Computed values

| formula | space group | case | method | remark | result |
|---|---|---|---|---|---|
| amorphous InGaZnO₄ (a-InGaZnO₄) | - | Zn atom (bonded to 4 O at 1.94 to 2.02 Å), sample 5, generated by quenching, no defect introduced | LAK on r2SCAN geometries | such values missed their lab check; a learned potential made the glass; the sign means little, as η is near 1 | ⁶⁷Zn quadrupolar coupling constant C_Q -18.5 MHz |
| unmodified Cu₂O (111) surface | - | ordered monolayer of the thiol C7H8S (R-SH → RS* + H*, R = benzyl, H* on a surface anion), 4.84 × 10¹⁴ molecules/cm², 3 per cell | r2SCAN+rVV10 on rev-vdW-DF2 geometries | this kind of calculation missed its lab check; such changes were mostly too negative; a non-stoichiometric surface may be more stable; the molecules pull a cation off the surface, and may etch it | ΔΦ (vacuum level shift, no band bending) -1.55 eV |
| Si₃₂C₁₆O₄₈H₃₂ model of organosilicate glass (SiCOH) in which one bridge in four is CH₂ | - | reaction Si-O + NH3 → Si-NH2 + H-O of one molecule with one Si-O bond, for one 1.62 Å Si–O bond selected for low product energy, attacked Si coordinated by 4 O, leaving O by 2 Si, Si–O–Si angle 131° | r2SCAN on r2SCAN+rVV10 geometries | barely checked against measurements; the glass is a bond-switching model; probably about 0.2 eV too low, to judge by coupled cluster on molecules | transition-state energy relative to the gas-phase molecule and pristine glass 2.67 eV; E_a (from the molecule's lowest state next to the bond) 2.94 eV |
| TiN(111)/m-HfO₂(001)/TiN(111) stack | - | O atom (bonded to 2 Hf at 2.11 to 2.36 Å and 3 Ti at 2.12 to 2.38 Å; 1.4 Å outside the electrode's outer plane) in a stack | r2SCAN ΔSCF | atoms' shifts narrowly missed their lab check; one small model of the interface; the shift's zero is unsure by a few tenths of an eV | oxygen 1s binding energy minus its average over the monoclinic HfO₂(001) region 3 to 5.5 Å away from the metal 0.17 eV |
| Σ51 (551)[1-10] symmetric tilt grain boundary in rock-salt HfN | - | - | DFT-r2SCAN | not checked against measurements; a lower structure may exist | excess energy of the grain boundary per unit area 1.789 J/m2; areal excess volume 0.61 Å |
| PtAl | P2₁3, No. 198 | exchange of a host Pt atom with a neighboring Pt vacancy, jump vector (0.19, -0.31, 0.5) in fractional coordinates, jump length 3.02 Å | LAK + a wind-force scattering model | the same calculation in r2SCAN missed its lab check; its sign is often wrong in transition metals | K (= Z*_w·ρ, j ∥ jump direction, negative along the electron flow) -457 micro-ohm cm |
| ZnEt2 adsorbed on bare cubic TaN(100), distorted | - | non-dissociative adsorption, θ = 0.65 nm⁻² | RPA@PBEsol//r2SCAN+rVV10 | not checked against measurements; the thin slab distorts; the surface is metastable, as it has a lower form | adsorption energy (negative if bound) -1.00 eV |
| ZrO2 | P42/nmc | As on O's site | r2SCAN with HSE06 band edges | this method missed its lab check on levels | ZPL energy for hole capture by the -1 charge state 3.17 eV; Franck–Condon relaxation energy on hole trapping by the -1 charge state 0.97 eV; mean phonon energy E_ph for capture of a hole by the -1 charge state 52 meV; S (Huang–Rhys, lower bound) for h⁺ capture at q = -1 18.8; classical barrier for nonradiative hole capture in charge state -1 1.24 eV; emission linewidth at 300 K for hole capture by the -1 charge state 0.61 eV |
| gas-phase reaction H2O + Si(NH2)(OSiH3)3 → NH3 + Si(OH)(OSiH3)3 | - | second reactant: a molecular model of an amino group on oxide; surface modeled: silicon oxynitride | PW6B95-D3(BJ)//ωB97X-D3(BJ) | not checked against measurements | enthalpy change from reactants to products at 298 K -43.5 kJ/mol |
| H_i defect in amorphous In-Ga-Zn oxide, cation ratio In:Ga:Zn = 1:2:1 | - | +1 charge, hydroxyl H on an O linked to Ga at 1.89, 1.97 Å, next O at 1.85 Å from H | DFT-r2SCAN | a learned potential made the glass; this method's wavenumbers just missed their lab check | harmonic O–H stretch wavenumber 3374 1/cm; O–H distance 0.984 Å; Bader charge on H 0.61 e |
| the reaction cyclo[CH(SiH2)CHCHCHCH]* → cyclo[CH(SiH)CHCHCHCH]* + H* on Sc/Si-terminated ScSi(010) (axes c < a < b) | - | - | RPBE//rev-vdW-DF2 | the program warned about an electronic state | transition-state energy relative to the adsorbed reactant 0.77 eV |
| 4H-SiC | P63mc | Ge on Si's site, 4H polytype, charge 0, on the Si site with 4 C at 1.89 to 1.90 Å, atom: Si with 4 C at 1.87 to 1.90 Å, 3.1 Å from the defect | PBEsol ΔSCF on r2SCAN geometries | such values missed their lab check; the frozen core may make Si's shifts 10 to 20% too large | silicon 2p core-electron binding energy minus its value at the same site in the defect-free lattice -0.03 eV; Si 2p BE shift referenced to the mean over Si sites in the pristine host -0.01 eV |